DFT results

HSE06 (on a learned potential's structures, which DFT didn't relax again where its forces were small, with any size correction from that potential's own relaxations, and in HSE06's lattice) gives orthorhombic strontium tin oxide (Pnma, No. 62) an O vacancy migration barrier along the lowest-energy path (HSE06) of 0.68 eV.